Simulation summary

Sb6SSe3Te5 (Cm, monoclinic), free-standing 2D crystal, 2-layer by HSE06+D3 (remark: doubtful) -> electron affinity 4.38 eV
HfSTe (Pm), sheet, 2 layers by MVS -> electron affinity 5.08 eV
MnPt3O8 (R-3m, rhombohedral), free-standing 2D crystal, 1 layer thick by r2SCAN+rVV10 (remark: not the ground state) -> electron affinity 5.83 eV
thallium hexachloroplatinate (Tl2PtCl6) (Fm-3m, cubic), (111) surface, film 5.6 angstroms in thickness by HSE12s -> electron affinity 4.39 eV